When a near-interface Ga-O bond (regular, non-defective) in SiO2 on polar-face GaN (0.0 Å into the GaN from interface 1, the Ga face, (0001), of GaN against SiO2, total charge 0, reaction: Ga-O + H2 → Ga-H + H-O) is calculated with DFT-HSE06 (remark: one path at one site in one model; an end point may not be fully relaxed; not checked against measurements), the initial-state energy relative to the isolated neutral site and gas-phase H2 is 0.06 eV, the apparent activation energy relative to the separated neutral site and gas-phase H2 is 0.15 eV and the E_FS − E(site⁰) − E(H2, gas) is -0.84 eV. When an O vacancy near the interface of SiO2 on the polar faces of Al0.25Ga0.75N (1.1 Å into the amorphous SiO2 from interface 2, the N face, (000-1), of Al0.25Ga0.75N against SiO2, total charge 0, reaction: Si-Si + H2 → Si-H + H-Si) is calculated with DFT-r2SCAN (remark: one path at one site in one model; not checked against measurements), the initial-state energy relative to the isolated neutral site and gas-phase H2 is -0.01 eV, the apparent activation energy relative to the separated neutral site and gas-phase H2 is 2.41 eV and the E_FS − E(site⁰) − E(H2, gas) is 0.64 eV.